Task: estimate the HSE06 result for Mg3SSe2(010) surface [Immm, no. 71] (slab thickness = 10.7 Å).
Answer: surface energy 0.4 J/m2

Task: estimate the HSE12 result for a (001) thin film of InI2 (thickness ~11 Å, Br replacing the outermost I atoms).
Answer: electron affinity 3.7 eV

Q: What does HSE06 give for Cd substituting for Ag in chalcopyrite AgGaSe2 [I-42d] (1 in 8)?
A: The calculated widest gap near the Fermi level is 1.182 eV and the calculated gap between filled and empty levels is 0.000 eV.
Experiment gives undoped AgGaSe2 (chalcopyrite, I-42d) a band gap of 1.83 eV (300 K).

Q: What does r2SCAN give for Zr2Ru12Si7 [P-6, no. 174]?
A: The density of states within about 0.4 eV of the Fermi level is 0.769 states/eV per atom.